| compound | symmetry | case | theory | remark | result | experiment |
|---|---|---|---|---|---|---|
| rocksalt EuS | Fm-3m, no. 225 | - | DFT-HSE06 | - | calculated E_gap 0.75 eV | band gap 1.7 eV (NaCl type) |
| calcite CaCO3 | R-3c | on the r2SCAN structure | RPA | Reuss's bound; only a stand-in for this quantity | bulk modulus K 81 GPa | bulk modulus 73.2 GPa (calcite) |
| FeGe(OH)6 | P1 | - | DFT-PBEsol | - | G_iso 55.3 GPa; aggregate Young's modulus 139 GPa; effective isotropic Poisson ratio 0.253 | - |
| MnWO4 | P2/c | - | PBEsol+U, on the crystal relaxed again in that, with a U of 3.9 eV on Mn and 6.2 eV on W | the highest polar mode's | TO phonon frequency at Γ 837 1/cm | - |